Computed values

Calculations on hexagonal NaLiS (P6₃/mmc, No. 194) with r2SCAN+rVV10 yield a low-frequency dielectric constant of 18.5. With HSE06, we obtain for GaGe2P (R3m) a low-frequency dielectric constant of 13.1. Calculations on LaICl2 (P21/m) with r2SCAN+rVV10 yield a low-frequency dielectric constant of 9.5. Calculations on KNaTiO3 (C2/c) with r2SCAN yield a low-frequency dielectric constant of 10.5. With r2SCAN+rVV10, we obtain for Tl2CdTe2 (Cmc21) a low-frequency dielectric constant of 21.9. With r2SCAN, we obtain for Na2Sr2TeS4 (C2/m) a low-frequency dielectric constant of 21.0. Calculations on monoclinic Sc₂Cl₃ (C2/m, No. 12) with r2SCAN+rVV10 yield a low-frequency dielectric constant of 10.5. Calculations on orthorhombic HeAs₂Se₃ (Pmn2₁, No. 31) with r2SCAN+rVV10 yield a low-frequency dielectric constant of 8.6. Calculations on tetragonal CsVWO₆ (P4₁, No. 76) with r2SCAN yield a low-frequency dielectric constant of 65.8. Calculations on tetragonal CdAlBO₄ (I4̄, No. 82) with r2SCAN yield a low-frequency dielectric constant of 7.5. With r2SCAN+rVV10, we obtain for NbO2(ClO2) (P21) a low-frequency dielectric constant of 17.1. With r2SCAN+rVV10, we obtain for tetragonal Cu₅AuTa₂Se₈ (P4̄2m, No. 111) a low-frequency dielectric constant of 7.3. With r2SCAN, we obtain for rhombohedral Ba₇Hf₆TiO₂₁ (R3̄, No. 148) a low-frequency dielectric constant of 56.5. With r2SCAN, we obtain for hexagonal NaC₄N₃ (P6₃22, No. 182) a low-frequency dielectric constant of 4.2. Calculations on monoclinic LiMgZn₃P₃ (Cm, No. 8) with r2SCAN+rVV10 yield a low-frequency dielectric constant of 14.9. With r2SCAN+rVV10, we obtain for trigonal LiCaScN₂ (P3m1, No. 156) a low-frequency dielectric constant of 13.8.